β-Si3N4: calculated and measured properties

Shear modulus. Calculations give 119.9 GPa with GGA-PBE, 117.9 GPa with GGA-PBEsol, 117.8 GPa with PET-OMat-S (machine-learned potential), 107.5 GPa with PET-OMAD-S (machine-learned potential), 122.7 GPa with PET-MAD-S 1.6 (machine-learned potential), 106.3 GPa with non-SCC DFTB (tight binding), 117.8 GPa with PET-OMat-S+D3(BJ) (machine-learned potential), 130.6 GPa with HSE, 92.55 GPa with CHGNet 0.3.0 (machine-learned potential), 130 GPa with r2SCAN+rVV10 and 131 GPa with r²SCAN. Experiment gives 120 GPa (β, ceramic, sintered with 2 wt% Al2O3 and 6 wt% Y2O3, over 99.5% dense) and 123 GPa (β).